At the PBE level, the (110) face of B2 AlNi [Pm-3m] (8.2 Å film) shows a mean distance to the closest neighbouring atom of 2.457 Å, a slab thickness between the outermost nuclei of 6.272 Å and a shortest interatomic contact of 2.416 Å. At the PBE level, the (010) face of AgAuNi2 [C2/m] (8.3 Å film) shows a mean distance to the closest neighbouring atom of 2.548 Å, a slab thickness between the outermost nuclei of 7.170 Å and a shortest interatomic contact of 2.413 Å. According to PBE, the (100) surface of SrBr2 [Pnma] (11.5 Å film) has a mean distance to the closest neighbouring atom of 3.097 Å, a slab thickness between the outermost nuclei of 8.860 Å and a shortest interatomic contact of 3.042 Å. At the PBEsol level, the (010) face of ordered GaP0.25As0.25Sb0.5 [Cm] (10.3 Å film) shows a mean distance to the closest neighbouring atom of 2.442 Å, a slab thickness between the outermost nuclei of 9.044 Å and a shortest interatomic contact of 2.316 Å. At the PBEsol level, the (110) surface of RuNiAl2 [P4/mmm] (10.5 Å film) shows a mean distance to the closest neighbouring atom of 2.487 Å, a slab thickness between the outermost nuclei of 8.425 Å and a shortest interatomic contact of 2.414 Å. At the rev-vdW-DF2 level, a sheet of NiSnBr6 [R3] (2 layers) shows a mean distance to the closest neighbouring atom of 2.555 Å, a separation of the outermost nuclei along the surface normal of 9.173 Å and an average interlayer spacing of 6.185 Å. At the PBEsol level, the (10-10) surface of YAgSi [P-62m] (12.0 Å film) shows a mean distance to the closest neighbouring atom of 2.727 Å, a slab thickness between the outermost nuclei of 10.90 Å and a shortest interatomic contact of 2.633 Å. At the PBE+D3(BJ) level, a sheet of HfZrN2Cl2 [R3m] (1 layer) shows a mean distance to the closest neighbouring atom of 2.327 Å, a separation of the outermost nuclei along the surface normal of 6.234 Å and a unit cell dimension a of 3.582 Å. According to PBE, the (10-10) face of ζ′-Ag2Ga (20.3 Å film) has a mean distance to the closest neighbouring atom of 2.752 Å, a slab thickness between the outermost nuclei of 18.43 Å and a shortest interatomic contact of 2.687 Å. At the PBEsol level, the (110) face of PdZnZr2 [P4/mmm] (7.1 Å film) shows a mean distance to the closest neighbouring atom of 2.793 Å, a slab thickness between the outermost nuclei of 5.183 Å and a shortest interatomic contact of 2.738 Å. At the LDA level, the (110) face of anatase O2Ti (4.0 Å film) shows a mean distance to the closest neighbouring atom of 1.816 Å, a slab thickness between the outermost nuclei of 2.776 Å and a shortest interatomic contact of 1.779 Å. According to PBE, the (10-11) face of α-Al2O3 [R-3c] (9.9 Å film) has a mean distance to the closest neighbouring atom of 1.807 Å, a slab thickness between the outermost nuclei of 9.750 Å and a shortest interatomic contact of 1.720 Å.